Measurements on VSi2 (P6222) find a shear modulus of 142 GPa and a Young's modulus of 331 GPa. We ran DFT (r2SCAN) on C40 VSi2 [P6222] and found that its shear modulus is 162.8 GPa and its Young's modulus is 379 GPa.
When Y2ZnGeO6 [Ibca] is calculated with DFT (r2SCAN), the volume is 12 Å³ per atom.
We ran DFT (r2SCAN) on Al2N [P3m1] and found that its net magnetic moment is 0.0 μB per atom.
When Sc3WO6 [P-1] is calculated with hybrid DFT (HSE06), the formation energy is -3.1 eV per atom.
When tetragonal AgInS2 is calculated with r²SCAN+rVV10, the relative energy of the α-NaFeO2-type form is 5 meV per atom.
We ran DFT (r2SCAN) on AlSi6 [Pmma] and found that its formation energy is 0.0 eV per atom.
In the lab, Co2Mn3O8 (Pmn21) shows a density of 5.13 g/cm³ (orthorhombic). When Co2Mn3O8 [Pmn21] is calculated with r²SCAN+U, the density is 5.18 g/cm³ and the energy above competing phases is -9 meV/atom.
When Cu2TiO5 [C2/m] is calculated with DFT (r2SCAN), the calculated least direct gap is 0.69 eV.
When HfNiAs2 [P63/mmc] is calculated with r²SCAN+rVV10, the formation energy is -0.7 eV per atom.
We ran DFT (r2SCAN) on V5Ru2Pt3 [P2/m] and found that its net magnetic moment is 0.0 μB per atom.
We ran r²SCAN+rVV10 on WSbO5 [P21] and found that its formation energy is -2.0 eV per atom.
When Cu2Be2GeO5 [P-1] is calculated with DFT (r2SCAN), the formation energy is -1.8 eV per atom.
We ran r²SCAN+rVV10 on MoS [Pnma] and found that its net magnetic moment is 0.0 μB per atom.
When AuGaSiO5 [Pnma] is calculated with DFT (r2SCAN), the density is 6.74 g/cm³, the energy above competing phases is 62 meV/atom and the cohesive energy is 4.91 eV/atom.
In the lab, MgSe (zincblende, F-43m) shows a band gap of 4.0 eV. When MgSe [Fm-3m] is calculated with hybrid DFT (HSE06), the calculated band gap is 3.3 eV.
In experiments on UB2 (P6/mmm), the density is 12.7 g/cm³ (298 K) and the cohesive energy is 430.3 kcal/mol (derived from formation enthalpy at 298 K). When AlB2-type UB2 is calculated with DFT (r2SCAN), the density is 12.90 g/cm³, the energy above competing phases is -128 meV/atom, the cohesive energy is 6.55 eV/atom and the states at Fermi level is 0.66 per eV per atom.
When MoB [P-6m2] is calculated with DFT (r2SCAN), the net magnetic moment is 0.0 μB per atom.
We ran DFT (r2SCAN) on Mo3Ge2 [C2/m] and found that its formation energy is 0.0 eV per atom.
We ran DFT (r2SCAN) on Y6RhO12 [R-3] and found that its gain of a spin spiral over the lowest collinear order is 0.0 meV per magnetic atom, its twist of the spin spiral is 0 ° per nm, its angle from collinear of the spiral's nearest spins that turn is 0.00 ° and its share of a twist's cost that competing couplings take away is 30 %.
As measured, MnSe (Fm-3m) has a formation enthalpy of -178 kJ/mol, or -0.922 eV/atom. We ran DFT (r2SCAN) on MnSe [P4/nmm] and found that its formation energy is -0.9 eV per atom.
We ran DFT (r2SCAN) on KBa3Sr4Ta2V6O24 [R-3m] and found that its energy above competing phases is 53 meV/atom.
We ran r²SCAN+U+rVV10 on Cu7MgO8 [P-1] and found that its density is 6.33 g/cm³.
We ran G0W0@HSE06 with spin-orbit coupling on Bi2Sb2PoTe2 [R-3m] (start: HSE06) and found that its margin of the class by G0W0 is 0.37 eV, its inversion energy by G0W0 (negative if inverted) is -0.95 eV and its lasting inversion energy by G0W0 is -0.37 eV.
We ran DFT (r2SCAN) on B2 VRu and found that its shear modulus is 100 GPa and its Young's modulus is 264 GPa.
We ran r²SCAN+rVV10 on Sb4Te3 [R-3m] and found that its formation energy is -0.1 eV per atom.
We ran r²SCAN+U on La2VO5 [P21/c] and found that its formation energy is -3.4 eV per atom.
We ran a learned potential, on a structure that the potential relaxed and DFT didn't on CsLiC2 [P42/mmc] and found that its volume by a learned potential, on a structure that it relaxed and DFT didn't is 29.03 Å³ per atom, its formation energy by a learned potential, on a structure that it relaxed and DFT didn't is 0.084 eV per atom and its energy above rivals by a learned potential, on a structure that it relaxed and DFT didn't is 173 meV per atom.
When Sr3SnO4 [R3m] is calculated with DFT (r2SCAN), the volume is 17 Å³ per atom.
We ran DFT (r2SCAN) on Ba2Ir2S5 [P21/m] and found that its density is 6.30 g/cm³, its energy above competing phases is 187 meV/atom and its cohesive energy is 4.86 eV/atom.
When the (10-12) facet of HfNbMn3Zn [P63mc] is calculated with DFT (r2SCAN), the surface energy is 2.2 J/m².
We ran r²SCAN+D4 on ScOBr [R-3m] and found that its formation energy is -3.1 eV per atom.
We ran DFT (r2SCAN) on CaMn3Ge [P4/nmm] (remark: the magnetic order is undecided) and found that its largest atomic moment is 3.81 μB, its magnetisation is 0.00 T, its size of the spin polarisation at Fermi level is 0.00 % and its lead of parallel spins over the best other order is -190 meV per magnetic atom.